DFT results

1. clean Rh(111), band of the symmetric C-H stretch of CH3 bonded to C (the higher in wavenumber of 2 such; one mode per cell) at the reacting site after the step ZnEt2 → ZnEt* + Et*, 1.0 nm² supercell: r2SCAN+rVV10 (remark: the product may have lower forms) mean length of the bonds involved in the stretch 1.097 Å, Cartesian IFC between the bonded atoms in the bond direction 28.7 eV/Å², relative contribution of the named vibration to the band 79 %
2. a-InGaZnO4 with 6.9 surface OH sites per nm², band of the Al-O stretch of OH bonded to Al and In (mixed with the Al-O stretch of OH bonded to Al and Zn; one mode per cell) at the reacting site after the step O-AlCl2* + H2O → O-AlCl(OH)* + HCl (earlier: AlCl3 monomer binds at O-H and loses Cl as HCl), 1.2 nm² supercell: r2SCAN+rVV10 (remark: one small patch, and a learned potential made the glass; the product may have lower forms) mean length of the bonds involved in the stretch 1.799 Å
3. bare m-HfO2(-111), band of the antisymmetric Hf-O stretch of O bonded to three Hf and Mo (mixed with the Hf-F stretch of F bonded to Hf and Mo; one mode per cell) at the reacting site after the step MoF6 → MoF5* + F*, 1.3 nm² supercell: rev-vdW-DF2 (remark: other bonds also changed, which the equation doesn't show; the product may have lower forms) mean length of the bonds involved in the stretch 2.253 Å
4. OH-terminated α-cristobalite SiO2(101) with 4.9 single Si-OH groups per nm², band of the O-H stretch of weakly hydrogen-bonded OH bonded to Si (the lower in wavenumber of 2 such; 2 modes per cell) at the reacting site after the step O-SiMe3* + AlCl3 → O-AlCl2* + SiMe3Cl (earlier: SiMe3(NMe2) binds at O-H and loses NMe2 as HNMe2), 1.6 nm² supercell: DFT (PBEsol) (remark: the product may have lower forms) mean length of the bonds involved in the stretch 0.986 Å
5. pristine InAs(110), band of the symmetric C-H stretch of CH3 bonded to Si (3 modes per cell) at the reacting site after the step SiMe3(NMe2) → SiMe3* + NMe2*, 1.6 nm² supercell: r2SCAN+rVV10 (remark: the product may have lower forms) mean length of the bonds involved in the stretch 1.095 Å, Cartesian IFC between the bonded atoms in the bond direction 29.8 eV/Å²
6. (OH + H)/Si(100)-(2×1) with one pair on every dimer and all pairs oriented alike along the row, band of the Si-H stretch of SiH bonded to three Si (2 modes per cell) at the reacting site before the step O-H* + O-MoO2Cl* → (O)2MoO2* + HCl (earlier: MoO2Cl2 binds at O-H and loses Cl as HCl), 1.2 nm² supercell: DFT (PBEsol) (remark: another conformer than in r2SCAN+rVV10) mean length of the bonds involved in the stretch 1.506 Å
7. clean Mo(110), band of the W-F stretch of F bonded to Mo and W (2 modes per cell) at the reacting site after the step WF6 → WF5* + F*, 1.1 nm² supercell: r2SCAN+rVV10 (remark: the product may have lower forms) mean length of the bonds involved in the stretch 1.977 Å, Cartesian IFC between the bonded atoms in the bond direction 12.8 eV/Å²
8. clean Ir(111), band of the symmetric C-H stretch of CH3 bonded to C (the lower in wavenumber of 2 such; one mode per cell) at the reacting site after the step ZnEt2 → ZnEt* + Et*, 1.0 nm² supercell: rev-vdW-DF2 (remark: the product may have lower forms) mean length of the bonds involved in the stretch 1.108 Å